Computed values

With HSE, we obtain for a neutral Ti vacancy (site 1 of 2) in Ti6VMoC4 in R3m (24-atom cell, from the pure elements) (remark: doubtful: it includes the strain energy of another functional's geometry) a formation energy of 4.26 eV. Calculations on a neutral Y interstitial in Ba3YNb2O9 in P-3m1 (30-atom cell, from the pure elements) with GGA-PBEsol yield a formation energy of 4.46 eV. Calculations on a neutral Sc vacancy (5-fold site) in Sc5Se4 in I4/m (27-atom cell, Sc-rich) with PET-OMat-S (machine-learned potential) yield a formation energy of 0.68 eV. Calculations on neutral Xe in an interstitial position in LaOs$_2$B$_2$ in Fddd (30-atom cell, from the pure elements) with GGA-PBEsol yield a formation energy of 9.41 eV. With WC, we obtain for a neutral In vacancy (site 1 of 2) in In$_2$GaAl$_3$Sb$_6$ in P3m1 (36-atom cell, from the pure elements) (remark: doubtful: it includes the strain energy of another functional's geometry) a formation energy of 1.76 eV. With HSE, we obtain for a neutral Sn vacancy (site 1 of 2) in HfZrSn$_2$S$_8$ in I$\bar{4}$m2 (24-atom cell, from the pure elements) a formation energy of 3.89 eV. Calculations on a neutral P antisite on the As site (site 2 of 3) in Ga$_5$Al$_2$PAs$_6$ in I$\bar{4}$m2 (28-atom cell, from the pure elements) with GGA-PBEsol yield a formation energy of -0.14 eV. Calculations on neutral H in an interstitial position in LaRhZn$_{11}$ in P$\bar{1}$ (26-atom cell, from the pure elements) with HSE (remark: doubtful: it includes the strain energy of another functional's geometry) yield a formation energy of 0.25 eV. With PET-OMat-S (machine-learned potential), we obtain for a neutral Co antisite on the Nb site in Nb$_4$CoAs in P4/mcc (24-atom cell, from the pure elements) a formation energy of 1.25 eV. Calculations on a neutral Si vacancy (next to 4 Si, 1 Ti and 3 V) in TiVSi$_4$ in C2/m (36-atom cell, from the pure elements) with GGA-PBEsol (remark: doubtful: it relaxed to a cell whose proportions differ from the given one's by over 8%) yield a formation energy of 0.35 eV. With HSE, we obtain for a neutral N interstitial in MgTa2Pd9 in P4/mmm (24-atom cell, from the pure elements) (remark: doubtful: it includes the strain energy of another functional's geometry) a formation energy of 1.29 eV. With GGA-PBEsol, we obtain for a neutral Ga vacancy (site 2 of 5) in Sr$_2$MgGa$_7$ in P$\bar{4}$m2 (30-atom cell, from the pure elements) (remark: doubtful: it relaxed to a cell whose proportions differ from the given one's by over 8%) a formation energy of 0.89 eV.